At the CCSD(T)//PBE0-D3(BJ) level, the gas-phase reaction Zn(vinyl)Cl → ZnHCl + C2H2 (remark: not checked against measurements) shows a one-step enthalpy of the transition state relative to the reactants at 298 K of 256.6 kJ mol⁻¹. According to ωB97M-V//ωB97X-D3(BJ), the gas-phase dissociation GeH3(OSiMe3)⁺ → GeH3⁺ + OSiMe3 (remark: not checked against measurements) has a dissociation energy (T = 0 K) of 3.23 eV. At the rev-vdW-DF2 level, Ni substituting for one Al atom at a depth of 2.1 Å in Al/Co-terminated CoAl(110) (remark: this method missed its lab check on pure metals; magnetic, but relaxed without spin) shows a ΔE_subst with ferromagnetic Ni(s) as source and Al(s) as sink of 1.67 eV and a seg. energy (ref. like site at depth 4.1 Å, negative favors this site) of -0.11 eV. At the RPBE//rev-vdW-DF2 level, the elementary step CH₃CCH* → CH₃CC* + H* at the Al/Ni-terminated (110) surface of NiAl (remark: not checked against measurements) shows a reaction energy relative to isolated adsorbed species, without coadsorbate interactions of 0.50 eV. According to r2SCAN, interstitial Ni in beta-gallium sesquioxide (at the lowest point of the migration energy curve) (remark: a rival form or path lies close; the supercell may bias an open shell's anisotropy; not checked against measurements) has a minimum eigenvalue of the elastic dipole tensor P(q = +1), electron chemical potential at the VBM (positive for a defect that expands the host) of 6.7 eV, a middle of the three eigenvalues of the elastic dipole P, charge state q = +1, Fermi level pinned at the VBM, P > 0 for expansion of 13.6 eV and a largest principal elastic dipole component, q = +1, Fermi level referenced to and set at the VBM (positive sign for lattice dilation) of 15.3 eV. According to PBE0-D3(BJ)//ωB97X-D3(BJ), the gas-phase dissociative ionization e⁻ + Mo(CO)(PF3) → Mo(CO) + PF3⁺ + 2 e⁻ (remark: not checked against measurements; a ground state's spin is unsure) has a thermochemical onset at 0 K of 12.74 eV. According to ωB97M-V//ωB97X-D3(BJ), the reactant complex of the gas-phase ligand exchange Ru(MeCp)2 + AlH3 → RuH(MeCp) + AlH2(MeCp) (spin singlet) (remark: not checked against measurements) has a relative enthalpy ΔH at 298 K (isolated reactants taken as zero) of -41.0 kJ mol⁻¹. At the HSE06 on r2SCAN+rVV10 geometries level, the 180° wall between polar domains on the (314̄0) plane of wurtzite CuI (IDB* domain wall, kink-to-kink distance 3½ cells, elementary step carried by the kinks already present) (remark: not checked against measurements; a lower form on the path isn't counted) shows a σDW of 82.8 mJ/m² and a domain-wall sideways-motion barrier per unit area (entire wall advancing one step) of 19.3 mJ/m². At the PBEsol ΔSCF on r2SCAN geometries level, P on Se's site next to interstitial H in 2H-WSe2 (P63/mmc) (2H polytype, at the measured lattice, charge 0, atom: Se with 3 W at 2.52 to 2.53 Å, 4.5 Å from the defect) (remark: such values missed their lab check, which had only other elements) shows a Se 3d core-electron binding energy shift (ΔCEBE) relative to the pristine lattice of -0.04 eV. According to r2SCAN+rVV10, an unsupported (1̄01) nanosheet comprising 8 cationic layers of m-Hf₀.₅Zr₀.₅O₂ (P21/c) (alternating Hf and Zr planes, 2 H₂O adsorbed per 35 Å² cell on each surface) (remark: not checked against measurements) has a d_1,2 (cation layers numbered from the surface, mean of both surfaces) of 1.896 angstrom, a d_2,3 (cation layers numbered from the surface, mean of both surfaces) of 2.008 angstrom, a d_3,4 (cation layers numbered from the surface, mean of both surfaces) of 1.980 angstrom and a d_4,5 (cation layers numbered from the surface, mean of both surfaces) of 1.970 angstrom. According to r2SCAN, an O atom (bonded to 1 In, 1 Ga and 2 Zn; 3.69 Å from the defect) at an O vacancy holding one H (charge -1; as H on metal; the missing O was bonded to 1 In, 1 Ga and 2 Zn; nearest metals Ga at 1.5 Å, Zn at 1.9 Å, Zn at 2.6 Å, In at 2.7 Å and Ga at 3.6 Å) in amorphous InGaZnO_x (In/Ga/Zn molar ratio 1/3/2) (remark: not checked against measurements; a learned potential made the glass; it may ionize in a larger cell; metals trap two of the electrons, and in HSE06 such forms are almost never as stable as charge +1; without the cell's charged background, about 0.2 eV higher per unit of positive charge; with the core hole its sign may differ) has an initial-state O 1s core-level shift (CLS) from the mean O binding energy in the defect-free film of 0.17 eV and an initial-state O 1s core-level binding energy shift relative to the same atom in the defect-free structure of -0.09 eV. At the HSE06 on r2SCAN geometries level, an H atom (neighbours In at 1.73 Å (which has 4 O), In at 2.40 Å (6 O); nearest O at 2.47 and 2.50 Å) at an O vacancy holding two H (charge 0; as two H on metals; the missing O was bonded to 2 In and 1 Zn; nearest metals In at 2.0 Å, Zn at 2.3 Å, In at 2.4 Å, Ga at 2.8 Å and Ga at 3.4 Å) in amorphous InGaZnO_x (In/Ga/Zn molar ratio 3/2/1) (remark: such values missed their lab check, which had only other elements; a learned potential made the glass) shows a ²H QCC (C_Q) of 0.057 MHz and an asymmetry parameter of the nuclear quadrupole interaction of 0.10. According to rev-vdW-DF2//r2SCAN+rVV10, the reaction N-H* + MoCp2H2 → N-MoH(C5H5)2* + H2 (MoCp2H2 = bis(cyclopentadienyl)dihydridomolybdenum) at a full inhibitor layer of acetylacetone (enol) (bound by Hacac + NH2* → C5H7O2* + NH3; 3.4 per nm²) on amorphous Si3N4 with 4.3 NH2 and 4.3 NH per nm² (1.16 nm² cell) (remark: not checked against measurements; from a constrained structure, not a true saddle; its edge-sharing tetrahedra may be unusually reactive; its electronic state is in doubt; one patch of a glass that a learned potential made; the slab has a lower form) has a transition-state level, with the zero of energy at the separated reactants of 6.01 eV, an activation energy from the adsorbed state of 6.61 eV and an ETS(inhibited) − ETS(uninhibited), each at its best site of 4.18 eV. At the r2SCAN+rVV10 level, a shorted capacitor of tetragonal (P4mm) PbTiO3 (001) between SrO-ended SrRuO3(001) electrodes (17 cation planes thick, ending in TiO2, cubic perovskite SrRuO3 strained to fit the film, abrupt single-domain model, with Hf in place of all the outermost cations at its top interface, polarized toward the top interface) (remark: not checked against measurements; a band edge is near the Fermi level in r2SCAN+rVV10, so carriers may spill into the film) shows an out-of-plane polarisation P⊥ (film-centre structure, zero field) of 59.5 μC cm⁻². According to RPBE on rescaled r2SCAN geometries, a free-standing 0.42 nm diameter [110] nanowire of CoSi (P213) (8 atoms per repeat, as Co4Si4) (remark: this method missed its lab check on elements' work functions; partly reconstructed from the ideal cut; counted from a Fermi level inside its gap) has a workfunction ϕ of 4.36 eV. At the ωB97M-V//ωB97X-D3(BJ) level, the splitting of a free MoO₂FCl molecule into neutral MoO₂Cl and F fragments (remark: not checked against measurements) shows an energy required to break the bond at T = 0 K of 5.48 eV. At the PBEsol ΔSCF on r2SCAN geometries level, interstitial H in fluorite calcium difluoride (charge -1, atom: F with 4 Ca at 2.25 to 2.34 Å, 2.5 Å from the defect) (remark: such values missed their lab check, which had only other elements) shows a F 1s core-electron binding energy shift (ΔCEBE) relative to the pristine lattice of -0.59 eV. According to RPBE//r2SCAN+rVV10, the reaction Sc(acac)* + 2 F* → Sc vacancy + ScF2(acac)(g) at a top Sc atom (originally bonded to 6 F) on ScF₃ (100) facet at its site of sixfold coordination (cell area 1.62 nm²) (remark: not checked against measurements; includes a rearrangement of the surface; the vacancy's form may be peculiar to r2SCAN+rVV10) has an energy required for desorption of the etch product of 3.69 eV. According to r2SCAN, an In atom (bonded to 5 O; to 4 O without the defect; 2.72 Å from the defect) at interstitial H (charge +1; as a hydroxyl; nearest metals Ga at 2.5 Å, Zn at 2.6 Å, Zn at 2.7 Å, In at 2.7 Å and Zn at 3.1 Å) in amorphous-phase InGaZnO₄ (remark: such values missed their lab check, which had only other elements; a learned potential made the glass) has a ¹¹⁵In quadrupolar coupling constant C_Q of -376 MHz and an asymmetry parameter of the nuclear quadrupole interaction of 0.50. According to optB88-vdW//r2SCAN+rVV10, the reaction MoO2Cl2 → MoOCl* + O* + Cl* (in which further bonds part too, opening one of the surface's Si-Si bonds, with one of its O inserted into a bond of the surface) on Si(100)-2×1:Cl, with a single Cl on every dimer atom (supercell area of 1.18 nm²) (remark: not checked against measurements; other bonds change too) has a ΔE, separated reactants → adsorbed products of 1.05 eV. At the transition-state theory on HSE06-D3(BJ)//r2SCAN+rVV10 level, the reaction O-[C3H9Si]* + MoO2Cl2 → O-MoOCl2(O[C3H9Si])* at a full inhibitor layer of (dimethylamino)trimethylsilane (bound by SiMe3(NMe2) + H* → SiC3H9* + C2H7N; 2.5 per nm²), less one molecule per cell, on hydroxylated α-cristobalite SiO₂(101) (4.9 single silanols/nm²) (1.63 nm² slab cell, gas phase at 10 Pa) (remark: not checked against measurements; the product can fall back, so it assumes a further step that takes 1 s; with estimated vibrations) shows a log10 of the net turnover frequency in s⁻¹ at 250 °C, neglecting competing reactions of -15.2, a log10 of the net turnover frequency in s⁻¹ at 400 °C, neglecting competing reactions of -12.0 and a log10 of the net turnover frequency in s⁻¹ at 550 °C, neglecting competing reactions of -10.7. At the CCSD(T)//ωB97X-D3(BJ) level, the gas-phase dissociation WH2F → WHF + H (remark: not checked against measurements) shows an energy required to break the bond at T = 0 K of 3.01 eV. According to scalar-relativistic MP2, an isolated pair of neutral Sc and Y atoms (lowest electronic state found, head-on collision, by centre-of-mass energy) (remark: not checked against measurements) has a turning-point distance for a collision energy of 1000 eV of 0.565 angstrom. At the ωB97X-D3(BJ) level, gaseous In(CF3) (name: (trifluoromethyl)indium) shows a R_In–C of 2.318 angstrom. According to ωB97M-V//ωB97X-D3(BJ), the gas-phase ion-pair formation e⁻ + GaMe2(AsH3) → GaMe(AsH3)⁺ + CH3⁻ + e⁻ (remark: not checked against measurements) has a thermochemical onset at 0 K of 8.49 eV. At the transition-state theory on rev-vdW-DF2//r2SCAN+rVV10 level, trimethylgallium adsorbed on a full inhibitor layer of (dimethylamino)trimethylsilane (bound by SiMe3(NMe2) + H* → SiC3H9* + C2H7N; 2.7 per nm²), less one molecule per cell, on amorphous Al2O3 with 7.2 OH per nm² (1.11 nm² cell) (remark: not checked against measurements; one patch of a glass that a learned potential made; the slab has a lower form; with estimated vibrations) shows an Arrhenius activation energy of molecular desorption at 250 °C of 1.03 eV, a lg(k_des/s⁻¹), molecular desorption, T = 150 °C of 7.4, a lg(k_des/s⁻¹), molecular desorption, T = 250 °C of 9.8 and a lg(k_des/s⁻¹), molecular desorption, T = 350 °C of 11.4. At the ωB97M-V//ωB97X-D3(BJ) level, the gas-phase ion-pair formation e⁻ + YCl2(SMe) → YCl2⁺ + SMe⁻ + e⁻ (remark: not checked against measurements) shows a thermochemical onset at 0 K of 8.53 eV. At the HSE06 level, a substitutional C impurity at the O site paired with a missing O atom in m-zirconium(IV) oxide (charge -1, spin 1/2, on the O site with 4 Zr at a mean 2.21 Å and the O site with 3 Zr at a mean 2.09 Å, about C1 symmetry, nucleus: Zr with 6 O at 2.10 to 2.30 Å and 1 C at 2.19 Å, 6.19 Å from the atom with the most spin) (remark: not checked against measurements) shows a ⁹¹Zr nuclear quadrupole coupling constant (NQCC) of -30.3 MHz and a nuclear quadrupole coupling asymmetry η of 0.84. According to r2SCAN, S on C's site at the coherent twin boundary on (111) in C (carbon) (Fd3̄m, No. 227) (net charge 0 e) has a Q_Bader(S), site nearest the fault plane of 0.57 e, a distance between sulfur and its closest atom, for S on the site nearest the fault plane of 1.657 angstrom, a Bader charge on S in the bulk-like region far from the fault of 0.65 e, a shortest interatomic distance to S at a site far from the fault of 1.721 angstrom and a relaxation volume at a bulk-like site far from the fault plane of 8.5 Å³. At the r2SCAN+rVV10 level, the reaction SiH2Cl2(g) → SiHCl2* + H* (dissociative adsorption) at the two atoms of one dimer (bare Si and bare Si) on adsorbate-free Si(001)-2×1 with one P atom on the nearest crystallographically similar top site not bonded to the site (surface supercell of 2.36 nm²) (remark: not checked against measurements) shows a precursor-state adsorption energy before reaction (negative = bound) of -0.46 eV and a ΔE_rxn from the separated reactants to the product of -2.42 eV. At the DLPNO-CCSD(T)/CBS//B3LYP-D4 plus ωB97M-V/SMD solvation with no outer waters and a literature proton hydration energy level, the aqueous [SnF₃(H₂O)₃]⁺/[SnF₃]⁻ redox couple (2 e⁻, 3 H₂O released on reduction) (remark: the same calculation in ωB97M-V/SMD missed its lab check; the method's mean absolute error on like measurements is 0.29 V) shows a standard potential E° vs. SHE of 0.42 V. According to RPBE//rev-vdW-DF2, the splitting of surface-bound MoCl₅ into adsorbed MoCl₄ and one chlorine adatom on the silicon-terminated (110) face of Mo₃Si precovered with 5.2 iodine atoms per square nanometer (A = 1.35 nm²) (remark: it binds differently on the clean surface) has a transition-state energy relative to that on the clean surface, both referenced to the gas phase of 1.80 eV.